{"formula": "Sc4GeO8", "sg": "C2/m", "xc": "r²SCAN+D3(BJ)", "remark": "doubtful: it includes the strain energy of another functional's geometry", "E_f [eV atom⁻¹]": -3.33}
{"formula": "CsMnCrF6", "sg": "P312", "case": "neutral Cr interstitial, 27-atom cell", "xc": "DFT (PBEsol)", "total magnetization of the cell [Bohr magnetons]": 30, "largest local magnetic moment (spin contribution) [Bohr magnetons]": 4.538}
{"formula": "TiCoGe", "sg": "Pnma, #62", "case": "(100)-oriented surface, 6.1-Å-thick slab", "xc": "r²SCAN+rVV10", "surface energy σ [J m⁻²]": 2.57}
{"formula": "Li2PtBr6", "sg": "P-31m", "xc": "HSE06+D3", "theoretical bandgap energy [eV]": 2.89}
{"formula": "ScRhSi3", "sg": "Cmmm, #65", "case": "(100)-oriented surface, 3.9-Å-thick slab", "xc": "DFT (r2SCAN)", "surface energy σ [J m⁻²]": 1.52}
{"formula": "BaRh2In", "sg": "R-3m, #166", "case": "(10-10)-oriented surface, 5.3-Å-thick slab", "xc": "DFT-LDA", "DOS within ~0.2 eV of E_F [states/eV per atom]": 0.720}
{"formula": "Ta3Mo4Cr", "sg": "P4/mmm, #123", "case": "(110)-oriented surface, 8.9-Å-thick slab", "xc": "DFT (r2SCAN)", "theoretical bandgap energy [eV]": 0.00}
{"formula": "Ga2GeTe", "sg": "I-42d, #122", "case": "(110)-oriented surface, 4.2-Å-thick slab", "xc": "DFT (r2SCAN)", "electron affinity [eV]": 3.86}